DFT results

| Compound | Space group | System | Method | Remark | Result |
|---|---|---|---|---|---|
| rhombohedral Fe₃S₈ | R3̄ | - | PBEsol | - | mean density of states in a window of roughly ±0.4 eV centred on E_F 0.469 states/eV per atom; spin polarization P close to the Fermi level -14.61 %; highest spin moment of any atom 0.417 μB |
| SrRuO3 | I4/mcm | Pd substituting for Ru, 1 in 8 | PBEsol | - | mean density of states in a window of roughly ±0.4 eV centred on E_F 0.569 states/eV per atom; spin polarization P close to the Fermi level -7.68 %; total magnetic moment per cell 11.41 μB; highest spin moment of any atom 1.055 μB |
| tetragonal LaScZn₂ | P4/mmm | neutral Zn interstitial (Znᵢ), calculated in a cell of 32 atoms | HSE06 | - | mean density of states in a window of roughly ±0.4 eV centred on E_F 0.610 states/eV per atom |
| cubic K₂NbRuO₆ | Fm3̄m | substitutional N on the O site (NO), 1 of 24 replaced | SG4 | - | mean density of states in a window of roughly ±0.4 eV centred on E_F 0.428 states/eV per atom |
| Bi2Te3-type In₂Te₃ | - | substitutional Nb on the In site (NbIn), 1 of 14 replaced | rVV10 | - | mean density of states in a window of roughly ±0.4 eV centred on E_F 0.404 states/eV per atom |
| tetragonal HfTiV₂Ge₂ | I4mm | - | SCAN+rVV10 | - | mean density of states in a window of roughly ±0.4 eV centred on E_F 0.564 states/eV per atom |
| VAgAl2 | P4/mmm | neutral Ag-on-V antisite, 32-atom cell | PBEsol | - | mean density of states in a window of roughly ±0.4 eV centred on E_F 0.463 states/eV per atom |
| orthorhombic Fe₃O₄ | Amm2 | substitutional Sc on the Fe site (ScFe) (site 1 of 2), 1 of 18 replaced | PBEsol | doubtful: the cell isn't fully relaxed | mean density of states in a window of roughly ±0.4 eV centred on E_F 0.514 states/eV per atom; spin polarization P close to the Fermi level -5.69 %; total magnetic moment per cell 5.23 μB; highest spin moment of any atom 3.515 μB |
| cubic SrYIr₄ | F4̄3m | substitutional Lu on the Y site (LuY), 1 of 4 replaced | PBEsol | - | mean density of states in a window of roughly ±0.4 eV centred on E_F 0.778 states/eV per atom |
| hexagonal MoIr₆Rh | P6̄m2 | neutral Ir vacancy defect (VIr) (site 2 of 2), calculated in a cell of 24 atoms | HSE06 | - | mean density of states in a window of roughly ±0.4 eV centred on E_F 0.736 states/eV per atom |
| orthorhombic RhCo₆Ni₂Al₃ | Fmmm | neutral Al on the Co site (AlCo) (next to 4 Al, 4 Co, 2 Ni and 2 Rh), calculated in a cell of 36 atoms | r²SCAN | doubtful: the cells may differ in a second way, such as a distortion that only some of them made, so their differences needn't come from the stated change | mean density of states in a window of roughly ±0.4 eV centred on E_F 0.690 states/eV per atom; spin polarization P close to the Fermi level -49.64 % |
| tetragonal TiAu₄ | I4/m | substitutional Hf on the Au site (HfAu), doped with 25% hafnium | optB88-vdW | - | mean density of states in a window of roughly ±0.4 eV centred on E_F 0.777 states/eV per atom |